Simulation summary

Q: What does HSE06 on r2SCAN geometries give for an O atom (bonded to 3 Ga and 1 Zn; 2.94 Å from the defect) at interstitial H (charge +1; as a hydroxyl; nearest metals Ga at 2.4 Å, Zn at 2.5 Å, Zn at 2.5 Å, Ga at 2.6 Å and Ga at 2.8 Å) in amorphous gallium-zinc oxide (5:1 Ga:Zn) (remark: such values missed their lab check; a learned potential made the glass)?
A: The nuclear quadrupole coupling constant C_Q of ¹⁷O is -3.13 MHz.

Task: estimate the HISS result for a vacancy on the Ga site near the interface of SiO$_2$ on both polar surfaces of GaN (GaN side of interface 1, the Ga-face (0001) of GaN facing SiO$_2$, 3.3 Å in, 4 N neighbours) (remark: one site in one model; shallow levels aren't counted; the defect moves or rebonds away from this site; a broken-symmetry spin state).
Answer: lowest-energy charge state with the Fermi level at the GaN valence band edge 4 e and q (E$_F$ at GaN CBM) -3 e

Task: estimate the r2SCAN+rVV10 result for a lone Cr ad-atom on Ni(111) (remark: this method missed its lab check on barriers).
Answer: lowest-barrier direction's hop activation energy 0.045 eV

Task: estimate the DFT-r2SCAN result for a Ge dangling bond (backed by two Si and one Ge) near the interface of SiO2 on relaxed Si0.5Ge0.5(001) (0.5 Å into the Si0.5Ge0.5 from interface 2, total charge +1, reaction: Ge-H + H in a bond of the channel → bare Ge + H2) (remark: one path at one site in one model; the reactants have a lower arrangement; only H's modes are counted; the same calculation in HSE06 missed its lab check).
Answer: ZPE(TS) − ZPE(initial state), H isotope -0.103 eV, ZPE correction to the forward barrier (D) -0.073 eV, zero-point energy correction to the reverse barrier for hydrogen -0.089 eV, ZPVE correction to the reverse reaction barrier with D -0.063 eV, zero-point energy contribution to ΔE of reaction, with hydrogen -0.014 eV and zero-point energy contribution to ΔE of reaction, with deuterium -0.010 eV

Q: What does r2SCAN+rVV10 give for the ligand transfer F* + SiFCl3 → Cl* + SiF2Cl2, which hands Cl to a top Al atom (originally bonded to 3 O and 3 F) on fluorinated alpha-Al$_2$O$_3$(0001), 15.3 F/nm² (in-plane supercell area: 1.37 nm2) (remark: a surface atom is also pulled from its site; the product has a lower form)?
A: The bond length of the newly formed Cl–Al bond in the product state is 2.06 Å.

Q: What does DFT-r2SCAN give for the $\mathrm{N_{Se}}$-$\mathrm{Cl_{Se}}$ complex in 2H-tungsten diselenide (2H polytype, at the measured lattice, charge 0, C3v symmetry, local vibrational mode: the 2nd highest of 3)?
A: The Δω$_{harm}$ (¹⁴N → ¹⁵N at the defect N) is -17.7 cm-1 and the isotope shift of the harmonic wavenumber for ³⁷Cl in place of ³⁵Cl at the defect's Cl is -0.7 cm-1.

Task: estimate the rev-vdW-DF2//r2SCAN+rVV10 result for the reaction S(g) → S(surface) on surface formed by adsorbing 7.1 S per nm² on clean NiSi(010) (Miller indices in the Pnma cell whose shortest axis is b) (in-plane supercell area: 1.13 nm2) (remark: not checked against measurements; a rebuilt layer, which a real surface needn't reach; the starting surface has a lower form).
Answer: mean energy change of the reaction on going from zero to this coverage -4.82 eV

Q: What does r2SCAN+rVV10 give for atomic N adsorbed on bare tetragonal W2N(001), of the β-Mo2N type (θ = 0.68 nm⁻²) (remark: the surface is metastable, as it has a lower form)?
A: The Bader net charge on the adsorbed molecule or its fragments is -1.31 e, the work function change upon adsorption is 0.06 eV and the absolute value of the Hirshfeld magnetic moment on the adsorbate is 0.00 Bohr magnetons.

Q: What does DFT-HSE06 give for vanadium (V, which isn't a vacancy) on Ga's site in β-Ga2O3 in C2/m (on the Ga site with 4 O neighbours at a mean 1.84 Å, net spin 0 μB at charge +2 and 1 μB at charge +1, in a metastable form at charge +1)?
A: The mass-weighted displacement ΔQ between charge states +2 and +1 is 2.03 amu^½ Å and the largest atom displacement on changing charge state, +2/+1 is 0.16 Å.

Task: estimate the DFT-HSE06 result for the $\mathrm{Ge_{Si}}$-$\mathrm{B_{Si}}$ complex in beta-silicon nitride in P6$_3$/m (lowest-energy structure taken separately for each charge) (remark: not checked against measurements).
Answer: change in defect formation energy at -1.5% volumetric strain under hydrostatic deformation, charge state -1, Fermi level at the VBM -77 meV, change in defect formation energy at +1.5% volumetric strain under hydrostatic deformation, charge state -1, Fermi level at the VBM 71 meV, ΔE$_{form}$ (-2% biaxial strain, (001) plane, q = -1, E$_F$ at VBM) -192 meV, ΔE$_{form}$ (+2% biaxial strain, (001) plane, q = -1, E$_F$ at VBM) 142 meV, change in defect formation energy at -1% strain under uniaxial stress along [100] for charge state -1, most favorable orientation, Fermi level at the VBM -35 meV and change in defect formation energy at +1% strain under uniaxial stress along [100] for charge state -1, most favorable orientation, Fermi level at the VBM 16 meV

Task: estimate the r2SCAN+rVV10 result for one Ne atom in amorphous Zr2Al2O7 (at one cell's bottleneck, in a ring of 4 Al, 2 Zr and 6 O atoms, centred 1.69 Å from the nearest atom of the undisturbed glass, closest contact Ne to O 2.23 Å) (remark: a learned potential made the glass; bonds of the glass change).
Answer: diffusion jump length λ 3.4 Å, Δr$_{max}$ of the glass atoms (initial to final state of the jump) 0.9 Å, ΔE‡ for that one hop from the shallower to the deeper site (coarser settings) 0.50 eV and E$_{TS}$ − E(deeper site) for that single hop at coarser settings 1.06 eV

Task: estimate the HSE06 on r2SCAN geometries result for a Zn atom (bonded to 3 O; to 4 O without the defect; 2.35 Å from the defect) at an O vacancy (charge 0; the missing O was bonded to 1 In and 3 Zn; nearest metals In at 1.9 Å, Zn at 2.0 Å, Zn at 2.3 Å, Zn at 2.4 Å and In at 2.9 Å) in amorphous indium-zinc oxide (1:1 In:Zn) (remark: such values missed their lab check; a learned potential made the glass; it may ionize in a larger cell).
Answer: C_Q (e²qQ/h) of ⁶⁷Zn 46.4 MHz

Q: What does r2SCAN+rVV10 give for one C atom on free-standing graphene with one N_4V_2 centre (a divacancy whose 4 rim atoms are N) (remark: only between two bound sites, not for getting free; leaving the opening costs more; changing places with one of the sheet's atoms may be far easier)?
A: The zero-point vibrational correction to the crossing barrier from the adsorbed minimum is -0.01 eV.

Q: What does DFT-r2SCAN give for interstitial O near the a-HfO$_2$/a-InGaZnO$_4$ interface (a-HfO$_2$ side, 5.5 Å from interface 2, nearest neighbors 2 Hf and 1 O (q = +2), 3 Hf (q = -2)) (remark: one site in one model; a metastable level in HSE06; the glass itself may hold the carrier; not converged with the cell's size; its depth differs with its charge; the same calculation in HSE06 missed its lab check)?
A: The E(-1/-2) − E$_V$, with E$_V$ of amorphous InGaZnO$_4$ is 1.02 eV.

Task: estimate the r2SCAN+rVV10 result for an N atom (in C8H24N4Ta; bonded to 2 C and Ta, and to Hf of the surface; one of 2 alike) of the adsorbed product of the step O-H* + Ta(NMe2)5 → O-Ta(NMe2)4* + HNMe2 on hydroxylated m-HfO$_2$(001) at a bridging OH coverage of 7.6 nm⁻² (θ = 0.95 nm⁻²) (remark: the product may have lower forms).
Answer: d$_{min}$(N–C) 1.46 Å, N-C bond length (max) 1.47 Å, N-Ta bond distance 2.36 Å, d(N–Hf_surf) 2.32 Å and vertical offset Δz from the highest non-H atom of the pre-adsorption surface 1.2 Å

Q: What does DFT-r2SCAN give for an In atom (bonded to 5 O; 2.60 Å from the defect) at interstitial H (charge -1; as H on metal; nearest metals Zn at 1.7 Å, In at 1.8 Å, In at 2.6 Å, In at 3.3 Å and Ga at 3.7 Å) in non-crystalline In–Ga–Zn oxide with [In]:[Ga]:[Zn] = 3:2:1 (remark: such values missed their lab check, which had only other elements; a learned potential made the glass; usually not the lowest form at this charge)?
A: The ¹¹⁵In quadrupolar coupling constant C_Q is 278 MHz and the EFG asymmetry parameter η is 0.44.